- NbRh₂Ta₅ (P4̄m2): r²SCAN interband ε2 (3 eV) 17, interband ε2 (5 eV) 9.9
- InNiO₆Sr₃ (P2₁/c): r2SCAN+U magnetic moment 0.09 μB per atom
- Ge₃NaSbTe₅ (R3m): r2SCAN+rVV10 electron mass (in the ab plane) 0.33 m_e, electron mass (along c) 4.5 m_e
- MoSe₂Te₂W (P3m1): HSE06 calculated band gap 0.64 eV
- K₂PaS₄Y (P2/m): r2SCAN+rVV10 field gradient Vzz (Y) 1.40 ×10²¹ V/m², field gradient's asymmetry (Y) 0.00
- In3Al5O12 (Ia-3d): r²SCAN elastic constant (C11) 300 GPa, elastic constant (C12) 126 GPa, elastic constant (C44) 101 GPa
- CaAlGeF (P4/nmm): r²SCAN nearest neighbours (Ca–F) 2.35 Å, nearest neighbours (Al–Ge) 2.57 Å
- Bi₂Cs₂LiTl (Ibam): r2SCAN+rVV10 quadrupole coupling size (Bi) 645 MHz, highest NQR line (Bi) 107 MHz
- Na2MnInS4 (P2/m): r²SCAN volume 19.8 Å³ per atom
- TiNi5P (P4/mmm): r²SCAN elastic constant (C11) 292 GPa, elastic constant (C12) 172 GPa, elastic constant (C13) 160 GPa, elastic constant (C33) 293 GPa, elastic constant (C44) 86.7 GPa, elastic constant (C66) 102 GPa
- AlPd₃Pt₂ (Cmmm): r²SCAN interband ε2 (0.5 eV) 100, interband ε2 (0.75 eV) 67, interband ε2 (1 eV) 51, interband ε2 (1.25 eV) 40, interband ε2 (1.5 eV) 31, interband ε2 (2 eV) 20
- kononovite (FMgNaO₄S): r²SCAN r2SCAN gap without the coupling 6.70 eV
- FeGe₂RuSr (I4̄m2): r²SCAN field gradient Vzz (Sr) -4.49 ×10²¹ V/m², field gradient's asymmetry (Sr) 0.00, quadrupole coupling size (Sr) 33.1 MHz, highest NQR line (Sr) 5.52 MHz, field gradient Vzz (Fe) -1.07 ×10²¹ V/m², field gradient's asymmetry (Fe) 0.00
- Ba₂In₃SnZn₄ (P4̄m2): r²SCAN electrons per atom (filled shells, Ba 5p) 6.0, band centre from the Fermi level (filled shells, Ba 5p) -13.64 eV, electrons per atom (filled shells, Zn 3d) 10, band centre from the Fermi level (filled shells, Zn 3d) -7.37 eV, electrons per atom (filled shells, In 5s) 1.6, band centre from the Fermi level (filled shells, In 5s) -5.39 eV
- C₂K₂O₆Pt (C2/m): HSE06 calculated least direct gap 3.20 eV, calculated band gap with spin-orbit coupling 3.22 eV, calculated least direct gap with spin-orbit coupling 3.25 eV
- C₂H₁₀Li₂N₂O₈S₂ (C2/c): r2SCAN+rVV10 elastic constant (C46) -4.3 GPa
- Y2Ag2Au (I4/mmm): r²SCAN bulk modulus 88 GPa
- AgRuVO6 (C2/c): r²SCAN field gradient Vzz (Ag) -8.17 ×10²¹ V/m², field gradient's asymmetry (Ag) 0.51, field gradient Vzz (Ru) 0.91 ×10²¹ V/m², field gradient's asymmetry (Ru) 0.80, quadrupole coupling size (Ru) 10.1 MHz, highest NQR line (Ru) 2.77 MHz
- Ag₃CsSSe (P3m1): r2SCAN+rVV10 hole mass (in the ab plane) 0.57 m_e, hole mass (along c) 1.1 m_e
- Cl₄LiU (I4₁/a): r2SCAN+U electron mass (in the ab plane) 36 m_e, electron mass (along c) 17 m_e
- CrNiPt₃ (Cmcm): r²SCAN largest spin moment within a sphere 2.83 μB
- Al₅Ir₆Sc (Immm), 193Ir Mössbauer spectroscopy: r²SCAN mean isomer shift against Ir metal -0.37 mm/s
- Rh₂Sc₄Zn (R3̄m): r²SCAN wavelength (dip in reflectance) 440 nm, reflectance (dip in reflectance) 38 %
- Ag7ZnGa2Sn2 (Cmmm): r²SCAN absorption of a small sphere in water (400 to 700 nm) 12 μm²/μm³, absorption of a small sphere in water (700 to 1350 nm) 2.4 μm²/μm³